Computed values

At the r²SCAN+U level, Cr1 F6 Li2 (space group P4₂/mnm) (remark: the magnetic order is undecided) shows a net magnetic moment of 0.2 μB/atom.

According to r²SCAN+rVV10, In1 K1 P2 S6 (space group R3) has a net magnetic moment of 0.0 μB/atom.

At the DFT (r2SCAN) level, CsWF7 (space group Pa-3) shows a net magnetic moment of 0.0 μB/atom.

At the DFT (PBEsol) level, Ge1 Mg3 Pd3 Sb2 (space group Imm2) shows a net magnetic moment of 0.0 μB/atom.